Calculated properties

V2O5, sheet, +3% uniaxial strain along a shortest lattice vector, other dimensions held by GGA-PBE => ionization potential 8.67 eV